DFT (PBEsol) run on Ba2TiSnO6 (Fm-3m) finished: calculated maximum gap around the Fermi energy = 2.983 eV, calculated energy gap between occupied and unoccupied states = 2.983 eV
r2SCAN meta-GGA run on lithiotantite (LiTa3O8) finished: average nearest-neighbor distance around Ta (CN = 5) = 1.961 Å
HSE06 hybrid DFT run on ruthenium boride RuB (Immm), (010) face, 4.9 Å film finished: density of states within about 0.2 eV of the Fermi energy = 0.486 states/eV per atom
HSE06 hybrid DFT run on TaZn8 intermetallic (I4/mmm), (100) face, 4.1 Å film finished: density of states within about 0.2 eV of the Fermi energy = 0.459 states/eV per atom
r2SCAN meta-GGA run on Y2In3 intermetallic (Fdd2) finished: density of states within about 0.4 eV of the Fermi energy = 0.658 states/eV per atom
DFT (PBEsol) run on titanium tantalum vanadium germanide TiTaV2Ge2 (P4mm), Zr_Ta, 1 in 4 finished: density of states within about 0.4 eV of the Fermi energy = 0.521 states/eV per atom
r2SCAN meta-GGA run on Y2CoNiO6 (R-3) (remark: doubtful) finished: calculated maximum gap around the Fermi energy = 0.320 eV
mTASK run on barium tin sulfide BaSnS3 (C2/m) finished: optical absorption threshold at 10 per micron = 3.933 eV, reflectivity at 589 nm = 12.84 %, refractive index at a wavelength of 589 nm = 2.116, 589 nm extinction coefficient = 0.000, refractive index at a wavelength of 193 nm = 2.348, 193 nm extinction coefficient = 1.020
AM05 run on barium platinum phosphide BaPt2P2 (I4/mmm), neutral P_i, 25-atom cell finished: density of states within about 0.4 eV of the Fermi energy = 0.394 states/eV per atom
vdW-DF-C09 run on HfZr3CN3 (Pm-3m), neutral V_N, 32-atom cell, from the pure elements (remark: doubtful: it includes the strain energy of another functional's geometry) finished: E_form = 4.41 eV
r²SCAN+rVV10 run on CaTlI3 (P21/m), sheet, 3 layers finished: cleavage energy Ecl = 0.24 J/m²
r²SCAN+SOC run on Ru2PtAg intermetallic (R3m), (11-20) face, 8.1 Å film (remark: doubtful: it includes the strain energy of another functional's geometry) finished: surface energy = 2.22 J/m²